DFT results

Within DFT-r2SCAN, Pd3Au2In2 in R-3m is found to have an average QTAIM atomic volume of Pd of 16.8 Å³, an average QTAIM atomic volume of Au of 20.3 Å³ and an average QTAIM atomic volume of In of 15.8 Å³.

Within DFT-r2SCAN, Mg14NbGa in Amm2 is found to have an average QTAIM atomic volume of Mg of 16.3 Å³, an average QTAIM atomic volume of Nb of 64.5 Å³ and an average QTAIM atomic volume of Ga of 37.4 Å³.

Ba5Ru2O9Cl2 in P63/mmc was studied in DFT-r2SCAN, where its average QTAIM atomic volume of Ba equals 24.7 Å³, its average QTAIM atomic volume of Ru equals 9.9 Å³, its average QTAIM atomic volume of O equals 14.0 Å³ and its average QTAIM atomic volume of Cl equals 37.6 Å³.

Within r2SCAN+rVV10, caesium tetrachloropalladate(II) in P4/mmm is found to have an average QTAIM atomic volume of Cs of 37.1 Å³, an average QTAIM atomic volume of Pd of 23.7 Å³ and an average QTAIM atomic volume of Cl of 32.0 Å³.

Within r2SCAN+U, Li4NiV3(PO4)4 in Pm is found to have an average QTAIM atomic volume of Li of 3.0 Å³, an average QTAIM atomic volume of Ni of 9.4 Å³, an average QTAIM atomic volume of V of 10.6 Å³, an average QTAIM atomic volume of P of 2.8 Å³ and an average QTAIM atomic volume of O of 13.9 Å³.

C24H16Mo3N4O9 in C2 was studied in r2SCAN+rVV10, where its average QTAIM atomic volume of N equals 12.4 Å³, its average QTAIM atomic volume of H equals 6.5 Å³, its average QTAIM atomic volume of Mo equals 10.0 Å³, its average QTAIM atomic volume of C equals 10.6 Å³ and its average QTAIM atomic volume of O equals 18.3 Å³.

Within DFT-r2SCAN, Pt5Ag in P4/mmm is found to have an average QTAIM atomic volume of Pt of 15.8 Å³ and an average QTAIM atomic volume of Ag of 14.7 Å³.

La3YAs4 in Cmmm was studied in r2SCAN+rVV10, where its average QTAIM atomic volume of La equals 22.6 Å³, its average QTAIM atomic volume of Y equals 16.6 Å³ and its average QTAIM atomic volume of As equals 35.3 Å³.

MgRh4Ga3 in R-3m was studied in DFT-r2SCAN, where its average QTAIM atomic volume of Mg equals 4.8 Å³, its average QTAIM atomic volume of Rh equals 17.7 Å³ and its average QTAIM atomic volume of Ga equals 11.3 Å³.

C6H12ClNO3 in P21 was studied in r2SCAN+rVV10, where its average QTAIM atomic volume of C equals 7.0 Å³, its average QTAIM atomic volume of H equals 4.9 Å³, its average QTAIM atomic volume of O equals 15.7 Å³, its average QTAIM atomic volume of N equals 12.8 Å³ and its average QTAIM atomic volume of Cl equals 32.5 Å³.

NbPd12Sn3 in P4/mmm was studied in DFT-r2SCAN, where its average QTAIM atomic volume of Nb equals 12.7 Å³, its average QTAIM atomic volume of Pd equals 16.1 Å³ and its average QTAIM atomic volume of Sn equals 15.7 Å³.

AsTe2 in P-3m1 was studied in r2SCAN+rVV10, where its average QTAIM atomic volume of As equals 21.9 Å³ and its average QTAIM atomic volume of Te equals 30.4 Å³.

Within DFT-r2SCAN, Y3CoPd in P21/m is found to have an average QTAIM atomic volume of Y of 19.6 Å³, an average QTAIM atomic volume of Co of 24.2 Å³ and an average QTAIM atomic volume of Pd of 37.2 Å³.

Mg2Ga2Se5 in P-3m1 was studied in r2SCAN+rVV10, where its average QTAIM atomic volume of Mg equals 5.9 Å³, its average QTAIM atomic volume of Ga equals 14.8 Å³ and its average QTAIM atomic volume of Se equals 33.5 Å³.

Ba2AgIn3Ge4 in P-4m2 was studied in DFT-r2SCAN, where its average QTAIM atomic volume of Ba equals 27.9 Å³, its average QTAIM atomic volume of Ag equals 23.8 Å³, its average QTAIM atomic volume of In equals 24.2 Å³ and its average QTAIM atomic volume of Ge equals 26.7 Å³.

K2NaTaTe4 in I-42m was studied in r2SCAN+rVV10, where its average QTAIM atomic volume of K equals 22.7 Å³, its average QTAIM atomic volume of Na equals 11.2 Å³, its average QTAIM atomic volume of Ta equals 18.6 Å³ and its average QTAIM atomic volume of Te equals 52.0 Å³.

Within DFT-r2SCAN, La6C2O2N in C2/m is found to have an average QTAIM atomic volume of La of 23.5 Å³, an average QTAIM atomic volume of C of 19.3 Å³, an average QTAIM atomic volume of O of 14.8 Å³ and an average QTAIM atomic volume of N of 16.5 Å³.

CaNi2Zn2 in I4/mmm was studied in DFT-r2SCAN, where its average QTAIM atomic volume of Ca equals 13.5 Å³, its average QTAIM atomic volume of Ni equals 17.0 Å³ and its average QTAIM atomic volume of Zn equals 16.8 Å³.

Within DFT-r2SCAN, TiV2P in Cmcm is found to have an average QTAIM atomic volume of Ti of 11.1 Å³, an average QTAIM atomic volume of V of 12.9 Å³ and an average QTAIM atomic volume of P of 17.9 Å³.

Mg2Au9 in C2/m was studied in DFT-r2SCAN, where its average QTAIM atomic volume of Mg equals 5.5 Å³ and its average QTAIM atomic volume of Au equals 20.0 Å³.

Hf6NiAl2 in P-62m was studied in DFT-r2SCAN, where its average QTAIM atomic volume of Hf equals 18.3 Å³, its average QTAIM atomic volume of Ni equals 20.3 Å³ and its average QTAIM atomic volume of Al equals 22.6 Å³.

C10H20Cl2CuN4O10 in P-1 was studied in r2SCAN+rVV10, where its average QTAIM atomic volume of N equals 11.1 Å³, its average QTAIM atomic volume of H equals 3.3 Å³, its average QTAIM atomic volume of Cu equals 11.2 Å³, its average QTAIM atomic volume of C equals 7.2 Å³, its average QTAIM atomic volume of O equals 17.6 Å³ and its average QTAIM atomic volume of Cl equals 28.6 Å³.

Within DFT-r2SCAN, CaAlGe in P-6m2 is found to have an average QTAIM atomic volume of Ca of 14.7 Å³, an average QTAIM atomic volume of Al of 15.0 Å³ and an average QTAIM atomic volume of Ge of 38.3 Å³.

Sc2HfCo2 in C2/c was studied in DFT-r2SCAN, where its average QTAIM atomic volume of Sc equals 11.9 Å³, its average QTAIM atomic volume of Hf equals 19.5 Å³ and its average QTAIM atomic volume of Co equals 22.1 Å³.

C12H7N2O7Pr in Cc was studied in r2SCAN+rVV10, where its average QTAIM atomic volume of Pr equals 17.2 Å³, its average QTAIM atomic volume of C equals 8.4 Å³, its average QTAIM atomic volume of O equals 16.4 Å³, its average QTAIM atomic volume of N equals 12.1 Å³ and its average QTAIM atomic volume of H equals 4.2 Å³.

Within DFT-r2SCAN, Gd2Co7B3 in P6/mmm is found to have an average QTAIM atomic volume of Gd of 15.3 Å³, an average QTAIM atomic volume of Co of 12.0 Å³ and an average QTAIM atomic volume of B of 8.4 Å³.

Rb2CoFeSe4 in Fddd was studied in r2SCAN+rVV10, where its average QTAIM atomic volume of Rb equals 28.1 Å³, its average QTAIM atomic volume of Co equals 13.1 Å³, its average QTAIM atomic volume of Fe equals 12.6 Å³ and its average QTAIM atomic volume of Se equals 36.2 Å³.

Within DFT-r2SCAN, Mo2Rh6Pt in C2/m is found to have an average QTAIM atomic volume of Mo of 12.5 Å³, an average QTAIM atomic volume of Rh of 14.4 Å³ and an average QTAIM atomic volume of Pt of 16.5 Å³.

Hf6RuSi2 in P-62m was studied in DFT-r2SCAN, where its average QTAIM atomic volume of Hf equals 16.5 Å³, its average QTAIM atomic volume of Ru equals 24.2 Å³ and its average QTAIM atomic volume of Si equals 23.9 Å³.

Y2Ti2SiO9 in C2/m was studied in DFT-r2SCAN, where its average QTAIM atomic volume of Y equals 12.8 Å³, its average QTAIM atomic volume of Ti equals 6.7 Å³, its average QTAIM atomic volume of Si equals 2.7 Å³ and its average QTAIM atomic volume of O equals 13.3 Å³.

Within r2SCAN+rVV10, C13H11N in Pc is found to have an average QTAIM atomic volume of C of 11.0 Å³, an average QTAIM atomic volume of H of 6.3 Å³ and an average QTAIM atomic volume of N of 17.1 Å³.

Within DFT-r2SCAN, LaYZr2 in P4mm is found to have an average QTAIM atomic volume of La of 32.4 Å³, an average QTAIM atomic volume of Y of 25.5 Å³ and an average QTAIM atomic volume of Zr of 30.0 Å³.